Q: What does HSE06 ΔSCF on r²SCAN geometries give for an O atom (of a hydroxyl; neighbours Ga at 2.11 Å (which has 5 O), Zn at 2.11 Å (6 O), In at 2.19 Å (5 O); H at 0.969 Å; 0.97 Å from the defect) at interstitial H (charge +1; as a hydroxyl; nearest metals Ga at 2.6 Å, In at 2.6 Å, Zn at 2.6 Å, Zn at 2.9 Å and Ga at 3.2 Å) in amorphous InGaZnO4 (remark: a learned potential made the glass; includes a lasting rearrangement of the glass; without the cell's charged background, about 0.2 eV higher per unit of positive charge)?
A: The ΔBE(O 1s) relative to the O mean in the defect-free film is 1.43 eV.